{"compound": "α-cristobalite SiO2(101) with 4.9 single silanols per nm²", "system": "etch step (*O)SiF3 + HCl(g) + NH3(g) → *OH + NH3(g) + SiClF3(g) (HCl breaking the last Si-O back bond, with NH3 as the proton's relay; once the site has reacted with 2 HF), 1.63 nm² cell", "method": "r2SCAN+rVV10", "remark": "a proton is already shared or passed in the adsorbed state; the saddle covers only a later part of the step", "zero-point contribution to the activation barrier measured from the adsorbed reactant [eV]": -0.10}
{"compound": "(-111) face of monoclinic-phase HfO2 hydroxylated to 2.3 terminal and 2.3 bridging OH nm⁻² with 2.3 coadsorbed H2O nm⁻²", "system": "surface Hf atom (bonded to 6 O, and to O of the adsorbate; 2.0 Å below the adsorbate-free surface's top heavy atom) beside adsorbed atomic O, coverage 0.76 × 10¹⁴ cm⁻²", "method": "PBEsol ΔSCF on r2SCAN+rVV10 geometries", "remark": "its lab check passed, but had no case like this; its calibration, in a metal, may not carry over; less sure for a transition metal in a compound", "Hf 4f7/2 core ionization energy (relative to the vacuum level of the surface with no adsorbate, calibrated using one experimental peak) [eV]": 20.56}
{"compound": "B4C", "space_group": "Cm", "system": "Se on C's site, on the 2a site with 6 B neighbours at a mean 1.74 Å, with the pure elements as reservoirs", "method": "HSE06", "remark": "not checked against measurements", "formation energy with the Fermi level at midgap [eV]": 5.66, "lowest-formation-energy charge state at midgap [e]": 2, "formation energy at the VBM for charge state +2 [eV]": 1.86, "formation energy at the VBM for charge state 0 [eV]": 5.82, "formation energy at the VBM for charge state -2 [eV]": 12.21}
{"compound": "trigonal tantalum heminitride", "space_group": "P-3m1", "system": "isolated [0001] nanowire with a diameter of 0.79 nm, made, 18 atoms per unit cell, composition Ta12N6, T = 300 K, transport along the wire axis", "method": "r²SCAN", "remark": "not checked against measurements; magnetic here, unlike the bulk, perhaps spuriously; very sensitive to the Fermi level", "ballistic quantum conductance at ΔE_F = -0.2 eV [G₀]": 1.17, "ballistic quantum conductance at ΔE_F = -0.1 eV [G₀]": 1.01, "ballistic quantum conductance at ΔE_F = +0.1 eV [G₀]": 0.777, "ballistic quantum conductance at ΔE_F = +0.2 eV [G₀]": 1.16}